Computed values

compound & space group & method & ρλ product [10⁻¹⁶ Ω m²] & ρ0λ along the optimal transport axis [10⁻¹⁶ Ω m²] & ρ0λ along the worst transport axis [10⁻¹⁶ Ω m²] & transport spin polarisation Pt (negative for minority spin) [%] \\
\hline
Hg2SnSe2 (mercury tin selenide) & R-3m & r²SCAN+rVV10 & 16.1 & 14.9 & 19.2 & 0.00 \\